Calculated properties

At the GGA-PBEsol level, Ba3IrO7 (P4/mbm, #127) shows a minimum optical phonon frequency ω_min at the Γ point (imaginary modes negative) of -62.76 cm⁻¹.
At the GGA-PBEsol level, FeGaMn2 (Fm-3m, #225) shows a minimum optical phonon frequency ω_min at the Γ point (imaginary modes negative) of 211.5 cm⁻¹.
According to PET-OMat-S (machine-learned potential), Ba4Mg5Y (P4/mmm, #123) has a minimum optical phonon frequency ω_min at the Γ point (imaginary modes negative) of 34.22 cm⁻¹.
At the GGA-PBEsol level, Mo2Sb3 (C2/m, #12) shows a minimum optical phonon frequency ω_min at the Γ point (imaginary modes negative) of 78.88 cm⁻¹.
According to GGA-PBEsol, Cu5Ta (P4/mmm, #123) has a minimum optical phonon frequency ω_min at the Γ point (imaginary modes negative) of 91.78 cm⁻¹.
According to SevenNet-l3i5 (machine-learned potential), AlCTa2 (R3m, #160) has a minimum optical phonon frequency ω_min at the Γ point (imaginary modes negative) of 114.0 cm⁻¹.
According to rVV10, S2Se4Sn2Ti (C2/m, #12) has a minimum optical phonon frequency ω_min at the Γ point (imaginary modes negative) of -37.55 cm⁻¹.
At the MACE-MPA-0 (machine-learned potential) level, FeGe4NiY2 (Amm2, #38) shows a minimum optical phonon frequency ω_min at the Γ point (imaginary modes negative) of 29.37 cm⁻¹.
At the MACE-MPA-0 (machine-learned potential) level, CaIr2O6 (P-31m, #162) shows a minimum optical phonon frequency ω_min at the Γ point (imaginary modes negative) of 127.6 cm⁻¹.
According to GGA-PBEsol, LiNaNb2Se4 (P-3m1, #164) has a minimum optical phonon frequency ω_min at the Γ point (imaginary modes negative) of 43.93 cm⁻¹.
At the PET-OMat-S (machine-learned potential) level, CoPtNi2Al4 (P4mm) shows a minimum optical phonon frequency ω_min at the Γ point (imaginary modes negative) of 69.83 cm⁻¹.
According to PET-MAD-S 1.6 (machine-learned potential), Al2ScSi (I-4m2, #119) has a minimum optical phonon frequency ω_min at the Γ point (imaginary modes negative) of 124.9 cm⁻¹.
At the PET-OMat-S (machine-learned potential) level, Co8Ga (I4/mmm, #139) shows a minimum optical phonon frequency ω_min at the Γ point (imaginary modes negative) of 142.1 cm⁻¹.
At the MACE-MPA-0 (machine-learned potential) level, PdNiSb (F-43m) shows a minimum optical phonon frequency ω_min at the Γ point (imaginary modes negative) of 112.0 cm⁻¹.
According to GGA-PBEsol, CGe5Si4 (R3m, #160) has a minimum optical phonon frequency ω_min at the Γ point (imaginary modes negative) of 53.91 cm⁻¹.
According to GGA-PBEsol, NbW3Mo2 (P4/mmm) has a minimum optical phonon frequency ω_min at the Γ point (imaginary modes negative) of 96.54 cm⁻¹.
According to PET-OMat-S (machine-learned potential), Mn4GaC2As (P-6m2) has a minimum optical phonon frequency ω_min at the Γ point (imaginary modes negative) of 70.31 cm⁻¹.
According to PET-OMAD-S (machine-learned potential), GeIrSe (P2_1, #4) has a minimum optical phonon frequency ω_min at the Γ point (imaginary modes negative) of 93.03 cm⁻¹.
At the PET-MAD-S 1.6 (machine-learned potential) level, CMoNbRu (P-6m2, #187) shows a minimum optical phonon frequency ω_min at the Γ point (imaginary modes negative) of 52.84 cm⁻¹.
At the GGA-PBEsol level, K2Na2HgAs2 (R-3m) shows a minimum optical phonon frequency ω_min at the Γ point (imaginary modes negative) of 32.57 cm⁻¹.
At the PET-OMat-S (machine-learned potential) level, AlMnPtRh (F-43m, #216) shows a minimum optical phonon frequency ω_min at the Γ point (imaginary modes negative) of 135.3 cm⁻¹.
According to GGA-PBEsol, Mg2RhSr (Cmcm, #63) has a minimum optical phonon frequency ω_min at the Γ point (imaginary modes negative) of 66.67 cm⁻¹.
At the PET-OMat-S (machine-learned potential) level, AgCu2Ni (I4/mmm, #139) shows a minimum optical phonon frequency ω_min at the Γ point (imaginary modes negative) of 137.6 cm⁻¹.
According to PET-OMat-S (machine-learned potential), Se5SrY4 (C2/m, #12) has a minimum optical phonon frequency ω_min at the Γ point (imaginary modes negative) of 75.34 cm⁻¹.